First-principles data

We ran r2SCAN+rVV10 on the band of the O-H stretch of OH bonded to Si (2 modes per cell) at the reacting site before the step O-H* + Si(nPr)(OMe)3 → O-Si(nPr)(OMe)2* + MeOH on amorphous SiO2 slab bearing 4.1 OH per square nanometer of surface (A_cell = 1.5 nm²) (remark: such values missed their lab check in r2SCAN+rVV10; one small patch, and a learned potential made the glass) and found that its harmonic wavenumber of the band's lowest mode is 3831 cm-1, its harmonic wavenumber of the band's highest mode is 3861 cm-1, its harmonic wavenumber (as seen by a field normal to the surface) is 3859 cm-1 and its harmonic wavenumber (as seen by a field parallel to the surface) is 3835 cm-1.

When the band of the Si-H stretch of SiH bonded to three Si (4 modes per cell) on 2×1-reconstructed (100) face of silicon with each row consisting of identically oriented NH2–Si–Si–H dimers (A_cell = 1.2 nm²) is calculated with r2SCAN+rVV10, the harmonic wavenumber of the band's lowest mode is 2121 cm-1 and the harmonic wavenumber of the band's highest mode is 2127 cm-1.